Computed values

[r2SCAN+rVV10] Cc Cu2GeSe3(010) on Fd-3m Ge(110): work of separation = 1.75 J/m², shortest distance across = 2.32 Å, interface dipole = 0.325 eV
[dielectric-dependent PBE0] Sc0.7Er0.3O1.5–GaN interface (remark: a learned potential made the glass; 4f levels left out): calculated insulator gap = 5.86 eV
[r2SCAN+rVV10] Ag (100)/HfSiO4 (110): shortest distance across = 2.38 Å, interface dipole = 0.0442 eV
[r2SCAN+rVV10 with HSE06 band edges] TbMg (110)/tetragonal PbTiO3 (100) stack (remark: this method failed a lab check: a barrier's change between two metals on one substrate; 4f levels left out): electron barrier = 0.166 eV, hole barrier = 2.69 eV
[r2SCAN+rVV10] Co2Si (100)/Rb2PtS2 (001), coincidence cell 2 (remark: this method failed a lab check: work of separation): work of separation = 1.18 J/m²
[r2SCAN+rVV10] Na (110)/Ru7B3 (10-10): work of separation = 1.69 J/m², shortest distance across = 2.55 Å, contact potential = -1.91 eV
[HSE06 + spin-orbit coupling] interface of Si with SiGe (Ge fraction 0.0625) on Ge(001): electron barrier from the first layer into the second = 0.0451 eV, hole barrier from the first layer into the second = -0.0453 eV, calculated first layer's gap = 0.469 eV, calculated second layer's gap = 0.468 eV
[r2SCAN+rVV10 with HSE06 band edges] bilayer with InSe on top of SnS: electron barrier from the lower sheet into the upper = -1.06 eV
[r2SCAN+rVV10] AlB2-type YSi2 (10-10)/BaZrN2 (001): shortest distance across = 1.80 Å, interface dipole = 3.95 eV
[HSE06 with r2SCAN's spin-orbit shift] bilayer with PbBi2Te4 on top of In2Se3-up: calculated lower sheet's gap = 1.50 eV
[r2SCAN with HSE06 band edges] YAs on AlSb(110) (remark: this method failed a lab check: a barrier's change between two contacts on one III–V crystal; this method failed a lab check: a barrier's change between two nitrides or other such compounds on Si or Ge): electron barrier = 1.18 eV, hole barrier = 0.392 eV
[r2SCAN+rVV10 with HSE06 band edges] Ti3SiC2 (0001)/CuGaS2 (101) stack (remark: this method failed a lab check: a barrier's change between two metals on one substrate): electron barrier = 1.11 eV, hole barrier = 1.07 eV
[r2SCAN+rVV10] R-3m SrNiF6(11-20) on Fm-3m KBr(100), fit 2: work of separation = 0.430 J/m², shortest distance across = 2.61 Å, interface dipole = 1.61 eV
[r2SCAN+rVV10] Pd2B (110)/CaZn2As2 (0001) (remark: this method failed a lab check: work of separation): work of separation = 1.72 J/m²
[r2SCAN+rVV10 with HSE06 band edges] IrO2 (101)/cubic CdS (110) stack (remark: this method failed a lab check: a barrier's change between two metals on one substrate): electron barrier = 0.513 eV, hole barrier = 1.60 eV
[r2SCAN+rVV10 with HSE06 band edges] Zr5Te6 (11-20)/Sb2TeSe2 (0001) stack (remark: this method failed a lab check: a barrier's change between two metals on one substrate): hole barrier = 0.749 eV
[r2SCAN+rVV10 with HSE06 band edges] NaHoS2 (10-14)/PtP2 (110), coincidence cell 2 (remark: 4f levels left out): valence offset (film less substrate) = -1.30 eV, conduction offset (film less substrate) = 0.0547 eV
[r2SCAN+rVV10] Ag (111)/PtS (101) (remark: this method failed a lab check: work of separation): work of separation = 1.60 J/m²
[r2SCAN+rVV10] P63/mmc WS2(0001) on P63/mmc LiO(0001): work of separation = 0.416 J/m², shortest distance across = 2.78 Å, interface dipole = 1.16 eV
[r2SCAN+rVV10] ZrNbTe4 (space group C2/m): density = 6.66 g/cm³, energy above competing phases = 47 meV/atom, cohesive energy = 4.52 eV/atom, states at Fermi level = 0.53 per eV per atom
[r2SCAN+rVV10] Cmc21 MoP2(111) on Pnma Sb2Se3(100): shortest distance across = 2.35 Å, interface dipole = -0.0286 eV
[r2SCAN+rVV10 with HSE06 band edges] I4/mmm Pt2Si(112) on Cmcm Al2TiO5(010), fit 3 (remark: this method failed a lab check: a barrier's change between two metals on one substrate): electron barrier = 0.563 eV, hole barrier = 4.16 eV
[r2SCAN] Ba4Te2I3 (space group Immm): formation energy = -2.00 eV/atom
[r2SCAN+rVV10] RuIn3 (101)/SnO2 (110): work of separation = 1.51 J/m², shortest distance across = 2.20 Å, interface dipole = -1.93 eV